Computed values

Crystal; Case; Method; Remark; Ga 1s binding energy shift in the initial-state approximation, relative to the Ga mean in the pristine film [eV]; Initial-state Ga 1s core-level binding energy shift relative to the same atom in the defect-free structure [eV]
amorphous multicomponent oxide with In, Ga and Zn cations in a mole ratio of 2:2:1; "Ga atom (bonded to 4 O; 3.98 Å from the defect) at interstitial H (charge -1; as H on metal; nearest metals In at 1.9 Å, In at 2.0 Å, Ga at 2.6 Å, Ga at 3.1 Å and In at 3.1 Å)"; r2SCAN; "not checked against measurements; a learned potential made the glass; usually not the lowest form at this charge; without the cell's charged background, about 0.2 eV higher per unit of positive charge; with the core hole its sign may differ"; 0.02; 0.01
amorphous phase of InGaZnO4 (3 K/ps quench); "Ga atom (bonded to 4 O; 3.33 Å from the defect) at interstitial H (charge -1; as a hydroxyl; nearest metals Ga at 2.4 Å, In at 2.5 Å, In at 2.8 Å, In at 3.2 Å and Zn at 3.3 Å)"; r2SCAN; "not checked against measurements; a learned potential made the glass; it may ionize in a larger cell; metals trap two of the electrons, and in HSE06 such forms are almost never as stable as charge +1; includes a lasting rearrangement of the glass; without the cell's charged background, about 0.2 eV higher per unit of positive charge; with the core hole its sign may differ"; -0.29; 0.11
amorphous In-Ga oxide (In:Ga = 1:1); "Ga atom (bonded to 5 O; 2.79 Å from the defect) at interstitial H (charge -1; as a hydroxyl; nearest metals Ga at 2.5 Å, In at 2.6 Å, Ga at 2.8 Å, In at 3.2 Å and In at 3.3 Å)"; r2SCAN; "not checked against measurements; a learned potential made the glass; metals trap two of the electrons, and in HSE06 such forms are almost never as stable as charge +1; without the cell's charged background, about 0.2 eV higher per unit of positive charge; with the core hole its sign may differ"; -0.19; 0.12
amorphous Ga-Zn oxide (Ga:Zn = 1:5); "Ga atom (bonded to 4 O; 3.32 Å from the defect) at interstitial H (charge -1; as H on metal; nearest metals Zn at 1.6 Å, Zn at 1.8 Å, Zn at 2.6 Å, Ga at 2.9 Å and Zn at 3.2 Å)"; r2SCAN; "not checked against measurements; a learned potential made the glass; usually not the lowest form at this charge; without the cell's charged background, about 0.2 eV higher per unit of positive charge; with the core hole its sign may differ"; -0.36; -0.15
amorphous multicomponent oxide with In, Ga and Zn cations in a mole ratio of 2:1:3; "Ga atom (bonded to 4 O; 2.76 Å from the defect) at interstitial H (charge -1; as a hydroxyl; nearest metals Ga at 2.4 Å, Zn at 2.5 Å, Zn at 2.5 Å, In at 2.5 Å and Zn at 2.6 Å)"; r2SCAN; "not checked against measurements; a learned potential made the glass; it may ionize in a larger cell; metals trap two of the electrons, and in HSE06 such forms are almost never as stable as charge +1; includes a lasting rearrangement of the glass; without the cell's charged background, about 0.2 eV higher per unit of positive charge; with the core hole its sign may differ"; -0.16; -0.34
amorphous In-Ga-Zn oxide (In:Ga:Zn = 2:1:2); "Ga atom (bonded to 5 O; 3.91 Å from the defect) at an O vacancy (charge 0; the missing O was bonded to 1 In, 1 Ga and 1 Zn; nearest metals Zn at 1.7 Å, In at 1.8 Å, Ga at 2.4 Å, Zn at 2.9 Å and In at 3.2 Å)"; r2SCAN; "not checked against measurements; a learned potential made the glass; with the core hole its sign may differ"; 0.42; 0.16
non-crystalline In-Ga oxide of metal composition In:Ga = 3:1; "Ga atom (bonded to 4 O; 3.16 Å from the defect) at an O vacancy holding two H (charge 0; as two H on metals; the missing O was bonded to 2 In and 2 Ga; nearest metals Ga at 2.1 Å, In at 2.1 Å, Ga at 2.2 Å, In at 2.5 Å and Ga at 3.3 Å)"; r2SCAN; "not checked against measurements; a learned potential made the glass; with the core hole its sign may differ"; 0.00; 0.00
non-crystalline In-Ga oxide of metal composition In:Ga = 1:5; "Ga atom (bonded to 5 O; 3.59 Å from the defect) at an O vacancy holding one H (charge +1; as H on metal; the missing O was bonded to 3 Ga; nearest metals Ga at 1.9 Å, Ga at 2.1 Å, Ga at 2.3 Å, In at 3.0 Å and Ga at 3.4 Å)"; r2SCAN; "not checked against measurements; a learned potential made the glass; without the cell's charged background, about 0.2 eV higher per unit of positive charge; with the core hole its sign may differ"; 0.33; -0.02